Calculated properties

O$_{3}$ adsorbed on monolayer WS$_{2}$ (freestanding) (molecularly adsorbed at 0.72 per nm²) was studied in RPBE-D3//r2SCAN+rVV10 (remark: not checked against measurements), where its adsorption energy, defined as E(adsorbate/surface) − E(surface) − E(free adsorbate) equals -0.21 eV.